Calculated properties

Ni(CH2CHCH2)2/NiAl(110) with mixed Al/Ni termination by rev-vdW-DF2 -> shortest bond between an Ni atom of the adsorbate and an Ni atom of the surface 2.42 angstrom, shortest Ni-Al distance (adsorbate Ni, surface Al) 2.50 angstrom, shortest C-Al distance (adsorbate C, surface Al) 2.10 angstrom, d_max(Ni-C) within the adsorbate 2.29 angstrom, longest intra-adsorbate C-C bond length 1.50 angstrom